formula  space group  theory  remark  highest zone-center phonon [cm-1]
Pb2HFBr2  P-4m2  PET-MAD-S 1.6 (machine-learned potential)  doubtful: it relaxed to a cell whose proportions differ from the given one's by over 8%; without LO-TO splitting  627